[DFT-r2SCAN] ZnO (P63mc) with Mo on 6.25% of the Zn sites (2.6×10²¹ cm⁻³), periodic array of neutral dopants, at the undoped r2SCAN lattice, site symmetry m, no spin-orbit coupling (remark: the same calculation in HSE06 missed its lab check; another form is close in energy, and other methods may prefer it): m*_opt ∥ c (undoped host, rigid bands, same n) = 0.570 mₑ, optical effective mass perpendicular to the c axis (undoped host, rigid bands, same electron concentration) = 0.592 mₑ
[r2SCAN on r2SCAN+rVV10 geometries] S-site-doped 2H-MoS₂ (P63/mmc) with an atomic ratio P/(S + P) of 1.56% (5.8×10²⁰ cm⁻³), bulk layered crystal, periodic array of neutral dopants, at the undoped r2SCAN+rVV10 lattice, no spin-orbit coupling (remark: the same calculation in HSE06 missed its lab check): m_opt,c of the pristine host under rigid-band hole doping to the same carrier concentration = 1.10 mₑ, m_opt,⊥c of the pristine host under rigid-band hole doping to the same carrier concentration = 0.759 mₑ
[DFT-r2SCAN] GaAlAs₂ (space group P-4m2) in which Se replaces 3.12% of the As atoms (6.8×10²⁰ cm⁻³), ordered alloy, periodic array of neutral dopants, at the undoped r2SCAN lattice, no spin-orbit coupling (remark: the same calculation in HSE06 missed its lab check): m*_opt ∥ c (undoped host, rigid bands, same n) = 0.387 mₑ, optical effective mass perpendicular to the c axis (undoped host, rigid bands, same electron concentration) = 0.306 mₑ
[DFT-r2SCAN] anatase TiO₂ (I41/amd) containing 4.6×10²⁰ cm⁻³ substitutional Cl on O sites (0.781% site fraction), periodic array of neutral dopants, at the undoped r2SCAN lattice, site symmetry m, no spin-orbit coupling (remark: the same calculation in HSE06 missed its lab check; another form is close in energy, and other methods may prefer it): m*_opt ∥ c (undoped host, rigid bands, same n) = 5.09 mₑ, optical effective mass perpendicular to the c axis (undoped host, rigid bands, same electron concentration) = 0.541 mₑ